crystal & case & method & remark & result \\
\hline
bare Rh(111) & surface Rh atom (bonded to 9 Rh, and to Nb of the adsorbate; 0.1 Å below the adsorbate-free surface's top heavy atom) beside intact adsorbed NbCl5, coverage 1.01 per nm² & r2SCAN on r2SCAN+rVV10 geometries & at best metastable, as a reacted form is lower & Rh Bader charge (ground state) -0.16 e; final-state Bader charge of Rh, including the core-hole charge -0.24 e \\
one Rh atom on free-standing monolayer 1H-MoS2 with three empty S columns about one ring & where it lands & r2SCAN+rVV10 & - & QTAIM charge of Rh -0.43 e; Hirshfeld atomic spin moment, Rh 0.53 μ_B; total magnetic moment 1 μ_B; minimum Rh–Mo distance 2.43 angstrom \\
an extra Rh atom in amorphous Al2O3 & charge +1, mean over cells' lowest sites & r²SCAN & a learned potential made the glass & QTAIM charge of Rh 0.40 e; total magnetic moment 0.5 μ_B \\